At the DFT-HSE06 level, a nitrogen dangling bond with two Si neighbours and one Ga neighbour plus an added F atom, near the interface of Si3N4 grown on the polar faces of GaN (interface 1, GaN (0001) (Ga face)/amorphous Si3N4, d = 1.3 Å into the Si3N4) (remark: one site in one model; the site was built around H, so may be tight; a lower structure may be missing; the passivant also bonds to other atoms; not checked against measurements) shows a binding energy of F relative to an interstitial F 4.7 Å into the amorphous Si3N4, EF at the valence-band maximum of GaN (positive = bound) of -0.36 eV.